a Si dangling bond (backed by two N and one O) with added NH2 near the interface of Si4O5N2 on Si(001), 1.9 Å into the amorphous Si4O5N2 from interface 1 by HSE06 hybrid DFT (remark: one site in one model; the site was built around H, so may be tight; a lower structure may be missing; not checked against measurements) => passivation reaction energy (negative if exothermic) exchanging atoms with N2 molecules and H2 molecules (Fermi level at mid-gap of Si) -2.55 eV, reaction energy ΔE of defect + NH3 → passivated defect + 1/2 H2 (Fermi level at Si midgap, negative when exothermic) -1.43 eV